Calculated properties

At the DFT (r2SCAN) level, neodymium zirconium antimonide (NdZrSb) [I4/mmm] shows a volume of 27.0 Å^3/atom. According to DFT (r2SCAN), the (01$\bar{1}$) surface of copper niobium oxide (Cu$_{3}$Nb$_{2}$O$_{8}$) [P$\bar{1}$] has a surface energy σ of 0.77 J/m². According to DFT (r2SCAN), hafnium selenide (Hf$_{3}$Se$_{2}$) [P6$_{3}$/mmc] has an area-averaged γ of the equilibrium crystal shape (ECS) of 1.54 J/m², an area fraction of the dominant facet family in the Wulff shape of 36 %, a flatness of the crystal's equilibrium form of 1.107, a degree of elongation of the equilibrium particle shape of 1, a sphericity of the Wulff shape of 0.94 and an E$_{f}$ of a 5 nm nanoparticle of -0.845 eV per atom. At the DFT (r2SCAN) level, interstitial H in Ca2PdIn8 [P4/mmm] shows a H binding energy (one added atom) of -0.46 eV, a relaxation volume of one H interstitial of 5.9 Å3 and a difference in total cell magnetic moment (with minus without one interstitial H atom) of 0.00 μ_B. According to r²SCAN+rVV10, lithium lanthanum selenide (LiLa$_{2}$Se$_{3}$) [P$\bar{3}$m1] has a ρ of 5.47 g/cc, a ΔE vs. competing phases of 40 meV atom⁻¹, a cohesive energy of 5.09 eV per atom and a D(E$_{F}$) of 0.29 per eV per atom. According to DFT (r2SCAN), the (010) surface of Gd-Sn compound GdSn$_{2}$ [Cmcm] (remark: on the Gd side of (010), next to Gd) has a r2SCAN dissociative adsorption energy of NH$_{3}$ (adjacent fragments) of -1.17 eV. According to r²SCAN+rVV10, the (001) surface of zirconium copper silicide (Zr$_{2}$CuSi$_{2}$) [C2/m] has a work function of 4.77 eV. At the DFT (PBEsol) level, HfTi2N2 [Immm] shows a ρ of 8.31 g/cc, a ΔE vs. competing phases of -23 meV atom⁻¹ and a D(E$_{F}$) of 0.40 per eV per atom. At the DFT (r2SCAN) level, cubic carnegieite NaAlSiO$_{4}$ shows a magnetization M of 0.00 Bohr magnetons per atom. At the r²SCAN+rVV10 level, Ti3TaIn2 [Cmmm] shows an area-averaged γ of the equilibrium crystal shape (ECS) of 1.875 J/m², a flatness of the crystal's equilibrium form of 1.24, a degree of elongation of the equilibrium particle shape of 1.01, a sphericity of the Wulff shape of 0.93 and an E$_{f}$ of a 5 nm nanoparticle of 0.081 eV per atom. According to r²SCAN+U, copper tantalum oxide (CuTaO$_{3}$) [R$\bar{3}$] has an E$_{f}$ of -2.31 eV per atom. According to r²SCAN0, Al$_{2}$Si$_{2}$O$_{7}$ [C2/c] has a calculated bandgap energy of 8.55 eV. According to hybrid DFT (HSE06), lithium cadmium gallium sulfide (LiCd$_{2}$GaS$_{4}$) [I$\bar{4}$2m] has a calculated bandgap energy of 3.07 eV. According to HSE06 with spin-orbit coupling, Tl2Ni3S4 [Fmmm] has a ΔE$_{g}$ (smallest vertical gap minus band gap, HSE06 with SOC) of 0.19 eV and a decrease in the HSE06 bandgap on including SOC of 0.06 eV. According to r²SCAN+rVV10, the Lu-Pt-Cu compound LuPt$_{2}$Cu$_{3}$ [R3m] has a shear modulus μ of 66 GPa and a tensile modulus of 174 GPa. According to DFT (r2SCAN), holmium thorium silicide (HoTh$_{2}$Si$_{2}$) [P4/mbm] has a ρ of 9.09 g/cc, a ΔE vs. competing phases of 1 meV atom⁻¹ and a D(E$_{F}$) of 0.70 per eV per atom. According to DFT (PBEsol), molybdenum triboride (MoB$_{3}$) [R$\bar{3}$m] has a ρ of 5.90 g/cc, a ΔE vs. competing phases of 19 meV atom⁻¹ and a D(E$_{F}$) of 0.11 per eV per atom. At the DFT (r2SCAN) level, the (021) surface of strontium indium nitride (Sr$_{7}$In$_{3}$N$_{2}$) [Cmmm] shows a surface energy σ of 0.58 J/m². At the DFT (r2SCAN) level, manganese gallium silicide (Mn$_{2}$Ga$_{2}$Si) [P$\bar{3}$m1] shows a volume of 14.5 Å^3/atom. At the r²SCAN+rVV10 level, MnP-type zirconium monotelluride shows an incompressibility of 95 GPa. At the hybrid DFT (HSE06) level, barium strontium tantalum oxide (Ba$_{3}$SrTa$_{2}$O$_{9}$) [P6$_{3}$/m] shows a calculated minimum direct energy gap of 5.85 eV, a ρ of 6.73 g/cc and a ΔE vs. competing phases of -26 meV atom⁻¹. At the r²SCAN+rVV10 level, La$_{7}$TeBr$_{12}$ [R$\bar{3}$] shows a volume of 35.0 Å^3/atom. According to DFT (r2SCAN), Sr2Au6Si3 [R-3c] has an incompressibility of 96 GPa. At the DFT (r2SCAN) level, the (111) surface of Ni-Ga compound NiGa$_{2}$ [Fm$\bar{3}$m] (spin polarization neglected) shows a surface energy σ of 1.24 J/m².